First-principles data

monoclinic WMoSi4 in #12, -4.5% biaxial strain in the (001) plane; r2SCAN; density of states within about 0.2 eV of the Fermi level: 0.095 states/eV per atom
orthorhombic Ge2SiC in #25; WC; density of states within about 0.2 eV of the Fermi level: 0.227 states/eV per atom; mean Fermi velocity: 9.418 10⁵ m/s
Ta2CrV2N5 in P3m1, +1% uniaxial strain along [0001]; PBEsol; density of states within about 0.2 eV of the Fermi level: 0.253 states/eV per atom; energy relative to the unstrained cell: 2.310 meV/atom; uniaxial stress, positive in tension: 8.113 GPa
rhombohedral Cr2VWMn4 in #166; r2SCAN; density of states within about 0.2 eV of the Fermi level: 1.184 states/eV per atom
tetragonal Sr2RuNbO6 in #123, +2% uniaxial strain along [001]; r2SCAN; density of states within about 0.2 eV of the Fermi level: 0.165 states/eV per atom; spin polarisation near the Fermi level: -98.47 %; largest spin moment on one atom: 0.790 μB
TaTiC2 in P4/mmm; PBEsol; density of states within about 0.2 eV of the Fermi level: 0.303 states/eV per atom; mean Fermi velocity: 6.764 10⁵ m/s
C15 ZrZn2, -3% uniaxial strain along [001], other dimensions held; PBEsol; density of states within about 0.2 eV of the Fermi level: 1.189 states/eV per atom; energy relative to the unstrained cell: 11.57 meV/atom
cubic perovskite SrNbO3 in Pm-3m; PBE; density of states within about 0.2 eV of the Fermi level: 0.249 states/eV per atom; shear modulus (Hill average): 80.60 GPa; Young's modulus (Hill average): 209.5 GPa; elastic constant C11: 338.3 GPa; elastic constant C12: 92.33 GPa; elastic constant C44: 60.35 GPa
Cd7Al in P4/mmm; PBE; density of states within about 0.2 eV of the Fermi level: 0.341 states/eV per atom
orthorhombic SnSiC2 in #25; rSCAN; density of states within about 0.2 eV of the Fermi level: 0.312 states/eV per atom; mean Fermi velocity: 6.663 10⁵ m/s
orthorhombic SnAl3 in #65; PBE; density of states within about 0.2 eV of the Fermi level: 0.465 states/eV per atom
orthorhombic CrMoN2 in #25; vdW-DF-cx; density of states within about 0.2 eV of the Fermi level: 0.622 states/eV per atom; mean Fermi velocity: 3.557 10⁵ m/s
FeSi-type PtAl; PBEsol (remark: doubtful); density of states within about 0.2 eV of the Fermi level: 0.166 states/eV per atom
monoclinic TiMoGeSi3 in #5, -1.5% biaxial strain in the (001) plane; PBEsol; density of states within about 0.2 eV of the Fermi level: 0.408 states/eV per atom; energy relative to the unstrained cell: 6.714 meV/atom; mean in-plane stress, positive in tension: -5.179 GPa
rock-salt HfC in Fm-3m, +1.5% uniaxial strain along [001], other dimensions held; AM05; density of states within about 0.2 eV of the Fermi level: 0.145 states/eV per atom; energy relative to the unstrained cell: 4.500 meV/atom; uniaxial stress, positive in tension: 7.566 GPa
cubic TiTaRu2 in #225, at 3 GPa; r2SCAN (remark: doubtful); density of states within about 0.2 eV of the Fermi level: 0.745 states/eV per atom
rhombohedral TiWCSi in #160; r2SCAN; density of states within about 0.2 eV of the Fermi level: 0.703 states/eV per atom; mean Fermi velocity: 3.885 10⁵ m/s
hexagonal LuNbSe4 in #187, +0.5% biaxial strain in the (0001) plane; r²SCAN+D3(BJ); density of states within about 0.2 eV of the Fermi level: 1.081 states/eV per atom
monoclinic NiCu4 in #12, -1.5% biaxial strain in the (001) plane; WC; density of states within about 0.2 eV of the Fermi level: 0.442 states/eV per atom; energy relative to the unstrained cell: 3.538 meV/atom; mean in-plane stress, positive in tension: -3.849 GPa
trigonal Ta6C2N in #149; optB86b-vdW; density of states within about 0.2 eV of the Fermi level: 0.317 states/eV per atom
hexagonal Cu3Sn in #194, -1.5% uniaxial strain along [1-100]; r2SCAN (remark: doubtful); density of states within about 0.2 eV of the Fermi level: 0.275 states/eV per atom
orthorhombic Hf3ZrTiN5 in #44, +1.5% biaxial strain in the (001) plane; r2SCAN; density of states within about 0.2 eV of the Fermi level: 0.338 states/eV per atom; energy relative to the unstrained cell: 8.248 meV/atom; mean in-plane stress, positive in tension: 7.766 GPa
rhombohedral RuIr in #166; r2SCAN; density of states within about 0.2 eV of the Fermi level: 0.861 states/eV per atom; mean Fermi velocity: 7.445 10⁵ m/s
orthorhombic La2Mg3Cd5 in #38; vdW-DF-C09; density of states within about 0.2 eV of the Fermi level: 0.697 states/eV per atom
orthorhombic LaTiSi2 in #31; PBE; density of states within about 0.2 eV of the Fermi level: 0.698 states/eV per atom
hexagonal Sc6CoTe2 in #189, -1.5% uniaxial strain along [0001]; PBEsol; density of states within about 0.2 eV of the Fermi level: 1.237 states/eV per atom; energy relative to the unstrained cell: 1.518 meV/atom; uniaxial stress, positive in tension: -1.553 GPa
tetragonal SrRuN2 in #129, on the lattice of SrSnN2; optB88-vdW; density of states within about 0.2 eV of the Fermi level: 0.720 states/eV per atom
cubic rhenium(VI) oxide, +1.5% biaxial strain in the (110) plane, other dimensions held; TPSS (remark: doubtful); density of states within about 0.2 eV of the Fermi level: 0.236 states/eV per atom
trigonal VMoN2 in #164, -3% biaxial strain in the (0001) plane; WC; density of states within about 0.2 eV of the Fermi level: 0.434 states/eV per atom; mean Fermi velocity: 5.428 10⁵ m/s; energy relative to the unstrained cell: 41.14 meV/atom; mean in-plane stress, positive in tension: -25.06 GPa
tetragonal TaNiGe2 in #139; rev-vdW-DF2; density of states within about 0.2 eV of the Fermi level: 0.862 states/eV per atom; mean Fermi velocity: 2.762 10⁵ m/s
rhombohedral Hf2Ta2NbC5 in #166, +2% biaxial strain in the (0001) plane, other dimensions held; PBE; density of states within about 0.2 eV of the Fermi level: 0.261 states/eV per atom; energy relative to the unstrained cell: 19.57 meV/atom; mean in-plane stress, positive in tension: 12.97 GPa
tetragonal TaNbRu2 in #123, -3% biaxial strain in the (100) plane; PBE; density of states within about 0.2 eV of the Fermi level: 1.040 states/eV per atom